- B(C2H4NO2)(OH)2(aq) + H2O = B(C2H4NO2)(OH)3⁻ + H⁺, ligand, in any protonation state: glycinate: ωB97M-V/SMD//B3LYP-D4 with no outer waters and a literature proton hydration energy (remark: this method missed its lab check; the method's mean absolute error on like measurements is 4.1 log units) acidity constant pK_a at 25 °C 10.8, standard Gibbs energy of reaction (ΔrG°) at 25 °C 61.7 kJ/mol
- the aqueous equilibrium [Mn(C2H5O7P2)(H2O)4]⁻ ⇌ [Mn(C2H4O7P2)(H2O)4]²⁻ + H⁺, ligand, in any protonation state: 1-hydroxyethane-1,1-diphosphonate: ωB97M-V/SMD//B3LYP-D4 with no outer waters and a literature proton hydration energy (remark: this method missed its lab check; the method's mean absolute error on like measurements is 4.1 log units) acidity constant pK_a at 25 °C 8.2, standard Gibbs energy of reaction (ΔrG°) at 25 °C 47.0 kJ/mol
- the aqueous equilibrium [Au(C2H8N2)(H2O)2]³⁺ ⇌ [Au(C2H8N2)(OH)(H2O)]²⁺ + H⁺, ligand, in any protonation state: ethylenediamine: PBE0-D3(BJ)/SMD//B3LYP-D4 with no outer waters and a literature proton hydration energy (remark: the same calculation in ωB97M-V/SMD missed its lab check; the method's mean absolute error on like measurements is 4.1 log units) acidity constant pK_a at 25 °C -9.3
- loss of H⁺ and H2O from [Sn(HSO4)(H2O)4]⁺ to give [Sn(SO4)(H2O)3] in water, ligand, in any protonation state: sulfate: PBE0-D3(BJ)/SMD//B3LYP-D4 with 12 explicit outer waters (remark: the same calculation in ωB97M-V/SMD missed its lab check; the method's mean absolute error on like measurements is 2.2 log units) acidity constant pK_a at 25 °C -4.1
- aqueous-phase deprotonation step [Sr(SO4)(H2O)7] → [Sr(SO4)(OH)(H2O)5]⁻ + H2O + H⁺, ligand, in any protonation state: sulfate: ωB97M-V/SMD//B3LYP-D4 with 12 explicit outer waters (remark: this method missed its lab check; the method's mean absolute error on like measurements is 1.6 log units) acidity constant pK_a at 25 °C 15.0, standard Gibbs energy of reaction (ΔrG°) at 25 °C 85.4 kJ/mol
- acid dissociation [Sn(C2H8NO)(OH)(H2O)2]²⁺ ⇌ [Sn(C2H7NO)(OH)(H2O)]⁺ + H2O + H⁺ in water, ligand, in any protonation state: ethanolamine: PBE0-D3(BJ)/SMD//B3LYP-D4 with 12 explicit outer waters (remark: the same calculation in ωB97M-V/SMD missed its lab check; the method's mean absolute error on like measurements is 2.2 log units) acidity constant pK_a at 25 °C 4.2
- aqueous-phase deprotonation [In(C2H3N3)2(H2O)4]³⁺ → [In(C2H3N3)2(OH)(H2O)3]²⁺ + H⁺, ligand, in any protonation state: 1,2,4-triazole: PBE0-D3(BJ)/SMD//B3LYP-D4 with no outer waters and a literature proton hydration energy (remark: the same calculation in ωB97M-V/SMD missed its lab check; the method's mean absolute error on like measurements is 4.1 log units) acidity constant pK_a at 25 °C 1.6
- aqueous deprotonation reaction [Ba(HO2)(H2O)8]⁺ → [Ba(HO2)(OH)(H2O)5] + H⁺ + 2 H2O, ligand, in any protonation state: peroxide: ωB97M-V/SMD//B3LYP-D4 with 12 explicit outer waters (remark: this method missed its lab check; the method's mean absolute error on like measurements is 1.6 log units; a species may have a lower form) acidity constant pK_a at 25 °C 16.7, standard Gibbs energy of reaction (ΔrG°) at 25 °C 95.6 kJ/mol
- acid dissociation [Ge(C6H4O2)2(H2O)2] ⇌ [Ge(C6H4O2)2(OH)(H2O)]⁻ + H⁺ in water, ligand, in any protonation state: catecholate: ωB97M-V/C-PCM//B3LYP-D4 with no outer waters and a literature proton hydration energy (remark: the same calculation in ωB97M-V/SMD missed its lab check) acidity constant pK_a at 25 °C -4.0
- aqueous deprotonation reaction [Bi(C2H6O7P2)(H2O)6]⁺ → [Bi(C2H5O7P2)(H2O)4] + H⁺ + 2 H2O, ligand, in any protonation state: 1-hydroxyethane-1,1-diphosphonate: ωB97M-V/SMD//B3LYP-D4 with 12 explicit outer waters (remark: this method missed its lab check; the method's mean absolute error on like measurements is 1.6 log units) acidity constant pK_a at 25 °C 2.3, standard Gibbs energy of reaction (ΔrG°) at 25 °C 13.4 kJ/mol
- acid dissociation [Cr(C2H7O7P2)(H2O)5]²⁺ ⇌ [Cr(C2H6O7P2)(H2O)4]⁺ + H2O + H⁺ in water, ligand, in any protonation state: 1-hydroxyethane-1,1-diphosphonate: ωB97M-V/SMD//B3LYP-D4 with no outer waters and a literature proton hydration energy (remark: this method missed its lab check; the method's mean absolute error on like measurements is 4.1 log units) acidity constant pK_a at 25 °C -10.2, standard Gibbs energy of reaction (ΔrG°) at 25 °C -58.1 kJ/mol
- acid dissociation [B(H2PO4)(OH)2] ⇌ [B(HPO4)(OH)2]⁻ + H⁺ in water, ligand, in any protonation state: phosphate: PBE0-D3(BJ)/SMD//B3LYP-D4 with no outer waters and a literature proton hydration energy (remark: the same calculation in ωB97M-V/SMD missed its lab check; the method's mean absolute error on like measurements is 4.1 log units) acidity constant pK_a at 25 °C 0.2
- the aqueous equilibrium [NbO(C2H3O2)(OH)2(H2O)2] ⇌ [NbO(C2H3O2)(OH)3(H2O)]⁻ + H⁺, ligand, in any protonation state: acetate: ωB97M-V/C-PCM//B3LYP-D4 with no outer waters and a literature proton hydration energy (remark: the same calculation in ωB97M-V/SMD missed its lab check) acidity constant pK_a at 25 °C 2.5
- aqueous-phase deprotonation [In(C3H4N2)2(H2O)4]³⁺ → [In(C3H4N2)2(OH)(H2O)3]²⁺ + H⁺, ligand, in any protonation state: pyrazole: r2SCAN-D4/SMD//B3LYP-D4 with no outer waters and a literature proton hydration energy (remark: the same calculation in ωB97M-V/SMD missed its lab check; the method's mean absolute error on like measurements is 4.0 log units) acidity constant pK_a at 25 °C -0.2
- [Pt(C3H4N2)(H2O)3]²⁺(aq) ⇌ [Pt(C3H4N2)(OH)(H2O)2]⁺(aq) + H⁺(aq), ligand, in any protonation state: pyrazole: DLPNO-CCSD(T)/CBS//B3LYP-D4 plus ωB97M-V/SMD solvation with no outer waters and a literature proton hydration energy (remark: the same calculation in ωB97M-V/SMD missed its lab check; the method's mean absolute error on like measurements is 4.4 log units) acidity constant pK_a at 25 °C -2.1
- the aqueous equilibrium [Co(C3H4N2)2(H2O)4]²⁺ ⇌ [Co(C3H4N2)2(OH)(H2O)2]⁺ + H2O + H⁺, ligand, in any protonation state: imidazole: ωB97M-V/C-PCM//B3LYP-D4 with no outer waters and a literature proton hydration energy (remark: the same calculation in ωB97M-V/SMD missed its lab check) acidity constant pK_a at 25 °C 9.5